{"formula": "AlO4Ta", "sg": "I-4m2", "xc": "GW (G₀W₀@PBE)", "calculated band gap [eV]": 4.0}
{"formula": "As3GaIn3P", "sg": "Pm", "xc": "PBE", "a [Å]": 6.992, "cell length b [Å]": 4.243, "unit cell dimension c [Å]": 7.367, "ρ [g/cc]": 5.090, "avg. NN distance r_NN [Å]": 2.543, "conventional-cell β [deg]": 90.00}
{"formula": "Ag3Bi", "sg": "Pm-3m", "xc": "WC", "atomic volume [Å^3/atom]": 20}
{"formula": "Al3As5Ga2", "sg": "R3m", "xc": "rSCAN", "electron effective mass [m0]": 0.33}
{"formula": "Ni3PtSi4", "sg": "R3", "xc": "MACE-MPA-0 (machine-learned potential)", "atomic volume [Å^3/atom]": 12}
{"formula": "SSe3W2", "sg": "P3m1", "case": "biaxially strained by -3.6% in the (0001) plane, cell otherwise fixed", "xc": "GFN1-xTB (tight binding)", "calculated minimum direct band gap [eV]": 1.701}
{"formula": "HfO6Pb2Zr", "sg": "I4mm", "xc": "MACE-MPA-0 (machine-learned potential)", "atomic volume [Å^3/atom]": 15}
{"formula": "BrCsIK", "sg": "P4mm", "case": "-2% equibiaxial strain in (100)", "xc": "PBEsol", "strain energy E_s [meV atom⁻¹]": 1.701, "average of the two in-plane principal stresses (tension taken as positive) [GPa]": -0.284}